DFT results

[DFT-HSE06] 4H-SiC, Sc–P complex (Sc_Si–P_C), 4H polytype, charge +1, spin 1/2, on the quasi-cubic site of C and the quasi-cubic site of Si, about Cs symmetry, nucleus: Si with 4 C at 1.84 to 1.94 Å, 1.91 Å from the atom with the most spin (remark: the isotropic part lacks core polarization): ²⁹Si Fermi contact term = 21.3 MHz, anisotropic ²⁹Si hyperfine constant b (A∥ = a + 2b) = 0.67 MHz